1. triclinic Fe9O10 in P-1, neutral oxygen vacancy (site 3 of 5), iron-rich, 38 atoms/cell: HSE (remark: not the ground state; doubtful: it includes the strain energy of another functional's geometry) formation energy 0.61 eV
2. cubic WMn2Ga in Fm-3m, neutral manganese-on-gallium antisite defect, 32-atom supercell, referenced to the pure elements: rVV10 formation energy 0.02 eV
3. tetragonal PtPd8 in I4/mmm, neutral oxygen interstitial, palladium-rich, 27 atoms/cell: HSE (remark: doubtful: it includes the strain energy of another functional's geometry) formation energy 0.73 eV
4. triclinic CsAg3Br6 in P1, neutral silver vacancy (6-fold site), 30-atom supercell, referenced to the pure elements: r²SCAN formation energy 1.56 eV
5. Al3PAsSb in P1, neutral Al vacancy (site 2 of 6), 48-atom cell, from the pure elements: PET-OMat-S (machine-learned potential) formation energy 2.87 eV
6. tetragonal Ca2Pt3PdAl4 in P-4m2, neutral palladium vacancy, 40-atom supercell, referenced to the pure elements: HSE (remark: doubtful: it includes the strain energy of another functional's geometry) formation energy 1.37 eV
7. TiAl in P3m1, neutral Al vacancy (site 2 of 5), 40-atom cell, Al-rich: MS-B86bl (remark: doubtful: it includes the strain energy of another functional's geometry) formation energy 1.08 eV
8. Ti3B2 in P4/mbm, neutral C interstitial, 30-atom cell, B-rich: r2SCAN+rVV10 formation energy -0.41 eV